Simulation summary

## aqueous [Zn(NH3)5]²⁺, trigonal bipyramidal, singlet
ωB97M-V/SMD//B3LYP-D4 with no outer waters results
net atomic charge of zinc from intrinsic atomic orbitals: 1.52 e
average ammine ligand charge (IAO): 0.10 e
IAO charge on the most positive H: 0.337 e

## dication [Zn(NH₃)₆]²⁺ in water, octahedral, singlet
ωB97M-V/SMD//B3LYP-D4 with no outer waters results
net atomic charge of zinc from intrinsic atomic orbitals: 1.52 e
average ammine ligand charge (IAO): 0.08 e
IAO charge on the most positive H: 0.324 e

## aqueous [Zn(C2H3N3)(H2O)5]²⁺, octahedral, singlet, ligand bound by 1 ring N, protonated at ring N; ligand, in any protonation state: 1,2,4-triazole
ωB97M-V/SMD//B3LYP-D4 with no outer waters results
net atomic charge of zinc from intrinsic atomic orbitals: 1.56 e
intrinsic atomic orbital charge on the 1,2,4-triazole ligand: 0.10 e
average intrinsic atomic orbital (IAO) charge per coordinated water molecule: 0.07 e
IAO charge on the most positive H: 0.434 e

## Zn(C₂H₇NO)(OH)(H₂O)⁺ (aq), distorted tetrahedral, singlet, ligand bound by 1 alcohol OH and 1 amine N, protonated at coordinated alcohol O; ligand, in any protonation state: ethanolamine
ωB97M-V/SMD//B3LYP-D4 with no outer waters results
net atomic charge of zinc from intrinsic atomic orbitals: 1.54 e
intrinsic atomic orbital charge on the ethanolamine ligand: 0.20 e
IAO charge on the hydroxide ligand: -0.81 e
IAO charge on the water ligand: 0.07 e
IAO charge on the most positive H: 0.444 e